{"compound": "diamond cubic Si", "space_group": "Fd-3m", "system": "Se on Si's site next to a vacancy of Si, charge -1, spin 1/2, about Cs symmetry, nucleus: Si with 4 Si at 2.37 to 2.43 Å, 2.43 Å from the atom with the most spin, mean of 2 alike", "method": "r2SCAN on HSE06 geometries", "remark": "sensitive to the k-mesh", "net spin on the atom (in its Voronoi cell) [electrons]": 0.062}
{"compound": "monoclinic HfO₂", "space_group": "P2₁/c", "system": "N dopant on an O site, on the O site with 3 Hf neighbours at a mean 2.08 Å, net spin 1 μB at charge +2 and 0 μB at charge +1, in a metastable form at charge +2", "method": "DD-r2SCAN", "remark": "one charge is never the lowest (negative U)", "mass-weighted displacement ΔQ between the charge states (+2/+1) [amu^½ Å]": 2.70, "largest displacement of an atom between the charge states (+2/+1) [Å]": 0.17}
{"compound": "W cluster with 4 atoms on Ru(0001)", "system": "unreacted with the surface", "method": "PBEsol", "remark": "the same calculation in r2SCAN+rVV10 missed its lab check", "energy of the heaped or upright form less the flat-lying form [eV]": 0.65}
{"compound": "amorphous TiO₂ with 4.1 OH/nm²", "system": "reaction O-[C6H11]* + MoCl5 → O-MoCl4* + [C6H11]Cl at a full inhibitor layer of 3-hexyne (bound by hexyne + H* → C6H11*; 2.7 per nm²), less one molecule per cell,, 1.46 nm² cell", "method": "optB88-vdW//r2SCAN+rVV10", "remark": "not checked against measurements; an unconfirmed saddle; one patch of a glass that a learned potential made", "transition-state energy (relative to the separated reactants) [eV]": -0.02, "activation barrier (from the adsorbed state) [eV]": 1.34}
{"compound": "amorphous SiO₂ with 4.1 OH/nm²", "system": "H2 adsorbed on a full inhibitor layer of butylphosphonic acid (bound by BuPO3H2 + OH* → PC4H10O3* + H2O; 3.4 per nm²), 1.45 nm² cell", "method": "transition-state theory on optB88-vdW//r2SCAN+rVV10", "remark": "r2SCAN+rVV10 missed its lab check on layers' densities and losses; one patch of a glass that a learned potential made; the slab has a lower form", "log10 of the rate constant of molecular desorption in s⁻¹ (150 °C)": 12.2, "log10 of the rate constant of molecular desorption in s⁻¹ (250 °C)": 12.4, "log10 of the rate constant of molecular desorption in s⁻¹ (350 °C)": 12.6, "log10 of the rate constant of molecular desorption in s⁻¹ (450 °C)": 12.6}
{"compound": "amorphous Al2O3 on amorphous InGaZnO4", "system": "O atom (bonded to 1 C at 1.40 Å, 1 Ga at 2.02 Å and 1 Al at 2.03 Å; bonded to the added C; 0.2 Å into the amorphous InGaZnO4 from the interface) at C on O's site with added H (charge +4; spin moment 1 μB; 0.4 Å into the amorphous InGaZnO4 from the interface) in a stack", "method": "r2SCAN ΔSCF on HSE06 geometries", "remark": "atoms' shifts narrowly missed their lab check; one small model of the interface; the mean of any spin-split line; includes a wider rearrangement of the stack; atoms move off their sites; a lower structure may be missing", "core-level O 1s binding-energy shift (relative to the same atom without the defect) [eV]": 1.72}
{"compound": "C2H5 adsorbed on Al/Ni-terminated NiAl(110) precovered with 4.3 CN per nm²", "system": "0.94 nm² cell", "method": "rev-vdW-DF2", "remark": "the search may have missed a lower arrangement of the layer", "shortest bond from adsorbate C to surface Al [Å]": 2.05, "C-H bond length within the adsorbate [Å]": 1.10, "C-C bond length within the adsorbate [Å]": 1.53}
{"compound": "[Ga(H₂O)₆]^3+ + C₄H₄O₄^2- = [Ga(C₄H₄O₄)(H₂O)₅]^+ + H₂O (aqueous)", "system": "ligand, in any protonation state: succinate", "method": "r2SCAN-D4/SMD//B3LYP-D4 with no outer waters", "remark": "the same calculation in ωB97M-V/SMD missed its lab check; the method's mean absolute error on like measurements is 8.8 log units", "log10 of the binding constant at 25 °C": 24.0}
{"compound": "polar orthorhombic (Pca21) ZrO₂ with Ti on 6.25% of the cation sites", "system": "(001) film at 0% biaxial strain, one quasi-random Zr30Ti2O64 cell, lowest unconstrained path found for polarization reversal in 32 formula units", "method": "PBEsol", "remark": "not checked against measurements", "switching barrier [meV per formula unit]": 29.4}
{"compound": "In-Ga-Zn oxide (amorphous, 1:1:2 metal atomic ratio)", "system": "In atom (bonded to 5 O; 2.13 Å from the defect) at an O vacancy (charge +2; the missing O was bonded to 2 In and 2 Zn; nearest metals Zn at 2.1 Å, In at 2.1 Å, In at 2.5 Å, Zn at 2.7 Å and Zn at 3.3 Å)", "method": "r²SCAN", "remark": "not checked against measurements; a learned potential made the glass; without the cell's charged background, about 0.2 eV higher per unit of positive charge; with the core hole its sign may differ", "initial-state In 1s binding-energy shift (relative to its element's mean in the defect-free film) [eV]": 0.64, "initial-state In 1s binding-energy shift (relative to the same atom without the defect) [eV]": 0.38}
{"compound": "NiSi", "space_group": "Pnma", "system": "(101) surface, outer planes as cut: Si/Ni/Ni/Ni2 at depths of 0.0/0.1/0.2/1.6 Å, axes: 5.2 × 3.4 × 5.6 Å", "method": "rev-vdW-DF2", "remark": "not checked against measurements", "surface energy (at mid-range chemical potentials) [J/m²]": 2.43, "surface energy (Si-poor limit) [J/m²]": 2.32, "surface energy (Si-rich limit) [J/m²]": 2.54}
{"compound": "Ni", "space_group": "Fm3̄m", "system": "S adatom on the (111) surface, unreconstructed, with the A step (close-packed, with a square microfacet), on the vicinal (557) surface with terraces 12.0 Å wide, one S per 7.3 Å of step, with S in the terrace's middle, in an hcp hollow, bonded to 3 Ni of the terrace", "method": "r2SCAN+rVV10 on rescaled PBEsol geometries", "remark": "not checked against measurements; a single point with large forces left, so relaxing it would change the energy", "energy relative to its best terrace site [eV]": 0.06}
{"compound": "Sigma 17 (410)[001] symmetrical tilt GB in TiN with the NaCl structure", "method": "r²SCAN", "radius of the largest interstitial hole, to the nearest nucleus [Å]": 2.78}
{"compound": "Zr₅Sb₃Se", "space_group": "P6₃/mcm", "system": "r2SCAN structure", "method": "LAK", "ballistic conductance per area (across the (0001) plane) [×10¹⁵ S/m²]": 0.433, "ballistic conductance per area (across the (10-10) plane) [×10¹⁵ S/m²]": 0.301, "ballistic conductance per area (across the (11-20) plane) [×10¹⁵ S/m²]": 0.304, "ballistic conductance per area (across the (10-11) plane) [×10¹⁵ S/m²]": 0.401}
{"compound": "amorphous Zn2SiO4", "system": "reaction Si-O + H2O → Si-OH + H-O of one molecule with one Si-O bond, at one 1.65 Å bond picked as typical, with the attacked Si bonded to 4 O, and the leaving O to 1 Si and 2 Zn at angles of 117° and 134° to the bond", "method": "transition-state theory on r2SCAN+rVV10", "remark": "not checked against measurements; a learned potential made the glass; other bonds change too; may be several orders of magnitude too high; the search is unsure in glasses with a metal; the highest of 2 saddles; rough, as the saddle's unstable mode wasn't resolved; no tunnelling or back reaction", "log10 of the rate per bond in s⁻¹ (in equilibrium with the gas at 1 bar, 25 °C)": -23.7}
{"compound": "gas-phase reaction HN(CH3)2 + cyclo[OSiH2OSiH2OSiH2] → CH3N(CH3)SiH2OSiH2OSiH2OH", "system": "second reactant: a molecular model of a siloxane ring of three Si; surface modeled: silica", "method": "ωB97X-D3(BJ)", "activation entropy at 298 K and 1 bar (from separated reactants, singlet path) [J/(mol K)]": -166.2, "zero-point contribution to the activation enthalpy (from separated reactants, singlet path) [kJ/mol]": 1.1}